We ran r2SCAN meta-GGA on a (11-20) slab of Mo3MnAl2C2 [P3m1] (5.9 Å film) (remark: doubtful) and found that its surface energy σ is 2.44 J m⁻².

We ran PET-MAD-S 1.6 (machine-learned potential) on a (1 1 0) slab of LaZrTe3 [C2/m] (7.8 Å film) and found that its surface energy σ is 0.49 J m⁻².

When a (1 1 1) slab of ordered Mg2Si0.25Sn0.75 [Pm-3m] (7.7 Å film) is calculated with DFT-LDA (remark: doubtful: it includes the strain energy of another functional's geometry), the surface energy σ is 0.57 J m⁻².

When a (1 0 0) slab of ScPd2Cu [I4/mmm] (8.0 Å film) is calculated with HSE06 hybrid DFT (remark: doubtful: it includes the strain energy of another functional's geometry), the surface energy σ is 1.61 J m⁻².

When a (0 0 1) slab of LiLuS2 [I4_1/amd] (8.1 Å film) is calculated with N12 (remark: doubtful: it includes the strain energy of another functional's geometry), the surface energy σ is 0.52 J m⁻².

We ran WC on the (11-20) surface of Cd2SnS2Se [P3m1] (5.9 Å film) (remark: doubtful: it includes the strain energy of another functional's geometry) and found that its surface energy σ is 0.64 J m⁻².

We ran r2SCAN meta-GGA on a (1 1 0) slab of VMn2Zn [P4/mmm] (4.1 Å film) (remark: doubtful) and found that its surface energy σ is 1.74 J m⁻².

We ran GGA-PBEsol on a (10-10) slab of BaRhPt2Ga4 [R-3m] (6.1 Å film) and found that its surface energy σ is 1.27 J m⁻².

When a (1 0 0) slab of FeCoPd2 [I4/mmm] (7.5 Å film) is calculated with EAM (force field), the surface energy σ is 1.76 J m⁻².

We ran r2SCAN meta-GGA on the (11-20) surface of HfTaSi2C4 [P3m1] (4.9 Å film) and found that its surface energy σ is 2.00 J m⁻².

We ran GGA-PBEsol on a (1 0 0) slab of In3Ga2PSb4 [Imm2] (6.6 Å film) and found that its surface energy σ is 0.49 J m⁻².

We ran DFT-LDA on a (0 1 0) slab of Sc2ZrCoCu2Al3 [Amm2] (11.3 Å film) (remark: doubtful: it includes the strain energy of another functional's geometry) and found that its surface energy σ is 1.72 J m⁻².

We ran GGA-PBEsol on the (010) surface of AgTlS [Pnma] (6.5 Å film) and found that its surface energy σ is 0.33 J m⁻².

We ran PET-MAD-S 1.6 (machine-learned potential) on the (11-20) surface of wurtsalt ZnZrN2 [P3m1] (6.5 Å film) and found that its surface energy σ is 1.57 J m⁻².

We ran MACE-MPA-0 (machine-learned potential) on the (100) surface of PdNiP [P4/nmm] (14.3 Å film) and found that its surface energy σ is 0.91 J m⁻².

When a (1 1 1) slab of NbRh3 [Pm-3m] (6.7 Å film) is calculated with GGA-PBEsol, the surface energy σ is 2.72 J m⁻².

We ran MACE-MPA-0 (machine-learned potential) on a (1 1 1) slab of dinickel silicide (Ni2Si) [Fm-3m] (15.2 Å film) and found that its surface energy σ is 1.43 J m⁻².

When the (010) surface of Y2BiSbO8 [Cmmm] (7.2 Å film) is calculated with DFT-LDA (remark: doubtful: it includes the strain energy of another functional's geometry), the surface energy σ is 0.74 J m⁻².

We ran WC on a (0001) slab of ordered W0.6Mo0.4 [R-3m] (4.5 Å film) (remark: doubtful: it includes the strain energy of another functional's geometry) and found that its surface energy σ is 3.84 J m⁻².

We ran optB88-vdW on a (0 0 1) slab of SrZn [Pnma] (6.2 Å film) (remark: doubtful: it includes the strain energy of another functional's geometry) and found that its surface energy σ is 0.59 J m⁻².

When the (0001) surface of Ca2Mg4Zn [R-3m] (7.4 Å film) is calculated with HSEsol (remark: doubtful: it includes the strain energy of another functional's geometry), the surface energy σ is 0.70 J m⁻².

When a (0 1 0) slab of Rb5H3Cl2 [C2/m] (8.7 Å film) is calculated with r2SCAN+D4 (remark: doubtful: the cells may differ in a second way, such as a distortion that only some of them made, so their differences needn't come from the stated change), the surface energy σ is 0.26 J m⁻².

When a (0 1 0) slab of Rb4IrO4 [C2/m] (12.9 Å film) is calculated with HSE06 hybrid DFT (remark: doubtful: two programs disagree under PBEsol), the surface energy σ is 0.55 J m⁻².

We ran optPBE-vdW on a (0 1 0) slab of Ca2N2I [C2/c] (8.1 Å film) (remark: doubtful: it includes the strain energy of another functional's geometry) and found that its surface energy σ is 0.60 J m⁻².

When a (1 0 0) slab of LuCuO3 [Pnma] (9.1 Å film) is calculated with r2SCAN+D3(BJ)-ATM, the surface energy σ is 1.38 J m⁻².

We ran SCAN on a (0 1 0) slab of SiGe2N4 [P2_1/m] (6.0 Å film) (remark: doubtful: it includes the strain energy of another functional's geometry) and found that its surface energy σ is 2.41 J m⁻².

We ran HSE06 hybrid DFT on a (1 1 0) slab of Sc4Zr [I4/m] (15.2 Å film) (remark: doubtful: it includes the strain energy of another functional's geometry) and found that its surface energy σ is 1.30 J m⁻².

When a (0 1 0) slab of NbCoAs [Pnma] (7.4 Å film) is calculated with vdW-DF2 (remark: doubtful: it includes the strain energy of another functional's geometry), the surface energy σ is 1.30 J m⁻².

When a (10-10) slab of Mn6Ge2P [P-62m] (5.5 Å film) is calculated with HSE06 hybrid DFT (remark: doubtful: it includes the strain energy of another functional's geometry), the surface energy σ is 1.23 J m⁻².

When the (010) surface of SrZn2F6 [C2/m] (4.0 Å film) is calculated with HSE06 hybrid DFT, the surface energy σ is 0.39 J m⁻².

We ran HSE06 hybrid DFT on a (1 0 0) slab of magnesium sulfate (MgSO4) [I-4] (13.1 Å film) and found that its surface energy σ is 0.48 J m⁻².

We ran SevenNet-0 (machine-learned potential) on a (0 1 0) slab of Li2NbO3 [C2/m] (8.8 Å film) and found that its surface energy σ is 1.37 J m⁻².